At the PET-OMAD-S+D3(BJ) (machine-learned potential) level, H (No. 205) (at 3 GPa) shows a lowest ω_opt(Γ) (< 0 if imaginary) of -405.1 cm⁻¹. At the DFT (LDA) level, Sr2HgI4 (No. 166) (on the lattice of Ca2HgI4) shows a lowest ω_opt(Γ) (< 0 if imaginary) of 27.93 cm⁻¹. According to EAM (force field), Pt5Au (No. 123) (at 15 GPa) has a lowest ω_opt(Γ) (< 0 if imaginary) of 55.83 cm⁻¹. According to DFT (PBEsol), NbGa (No. 63) has a lowest ω_opt(Γ) (< 0 if imaginary) of 95.71 cm⁻¹, an electron-phonon coupling constant λ of 0.174 and an electron mean free path (EMFP) at 300 K of 13.77 nm. At the PET-OMat-S (machine-learned potential) level, BaIrRhP2 (I-4m2) shows a lowest ω_opt(Γ) (< 0 if imaginary) of 72.11 cm⁻¹. According to SevenNet-0 (machine-learned potential), MgRuO4 (No. 30) has a lowest ω_opt(Γ) (< 0 if imaginary) of 127.1 cm⁻¹. According to vdW-DF3-opt1, WRu2Zn (No. 225) (at 10 GPa) has a lowest ω_opt(Γ) (< 0 if imaginary) of 150.4 cm⁻¹. At the DFT (PBEsol) level, TiPtCu4 (No. 216) shows a lowest ω_opt(Γ) (< 0 if imaginary) of 78.54 cm⁻¹, an electron-phonon coupling constant λ of 0.132 and an electron mean free path (EMFP) at 300 K of 13.03 nm. According to PET-MAD-S 1.6+D3(BJ) (machine-learned potential), AsSeCl (No. 12) has a lowest ω_opt(Γ) (< 0 if imaginary) of 57.36 cm⁻¹. At the SevenNet-l3i5 (machine-learned potential) level, MgHfN2 (No. 166) (at 5 GPa) shows a lowest ω_opt(Γ) (< 0 if imaginary) of 169.6 cm⁻¹. According to DFT (PBEsol), K3Zn2F7 (No. 139) (+0.8% biaxial strain in the (100) plane) has a lowest ω_opt(Γ) (< 0 if imaginary) of 62.57 cm⁻¹, an average ε_∞ of 2.291 and a static refractive index n(0) averaged over directions of 1.514. At the hybrid DFT (HSE06) level, YNiB2 (No. 38) (+2.25% uniaxial strain along [100], other dimensions held) shows a lowest ω_opt(Γ) (< 0 if imaginary) of 138.1 cm⁻¹.